Compound; Symmetry; System; Method; Result; expt.
GeSi7C8; P3m1, #156; uniaxial strain ∥ [0001]: +1.5%; DFT-PBE; "orientationally averaged effective hole mass (harmonic average) 0.599 m0; ΔE vs. the undeformed cell 3.700 meV atom⁻¹; uniaxial normal stress (compression negative) 7.410 GPa"; -
21R-silicon carbide; -; -; DFT-PBE; orientationally averaged effective hole mass (harmonic average) 0.642 m0; SiC (6H, P63mc): hole mass 1 m_e